Simulation summary

Task: estimate the PBEsol result for cadmium silicon phosphide chalcopyrite ([110] axis strained uniaxially by -1.6%).
Answer: average volume per atom 20.8 Å3/atom

Task: estimate the HSE06 result for LiMnSbO (space group Pmma).
Answer: calculated band gap 0.00 eV